DFT results

Compound; Symmetry; Functional; Result
monoclinic CuNb2O6; -; HSE06; calculated direct gap Eg^dir 3.66 eV
La2Ni4Ga3Al; #115; r2SCAN; "Ni–Ga nearest-neighbor distance 2.40 Å; Ni–Al nearest-neighbor distance 2.47 Å; La–Ni nearest-neighbor distance 3.17 Å"
C8H8O3; #2; r2SCAN+rVV10; "2p orbital population per C atom (occupied states) 2.7; band center ε_2p − E_VBM of occupied C states -4.97 eV; 1s orbital population per H atom (occupied states) 0.6; band center ε_1s − E_VBM of occupied H states -5.93 eV; 2p orbital population per O atom (occupied states) 4.6; band center ε_2p − E_VBM of occupied O states -5.00 eV"
Sr2NiZn7; P-4m2; r2SCAN; "3d orbital population per Ni atom (occupied states) 9.1; occupied Ni 3d band center relative to the Fermi level -1.34 eV; 3d orbital population per Zn atom (occupied states) 10; occupied Zn 3d band center relative to the Fermi level -7.37 eV"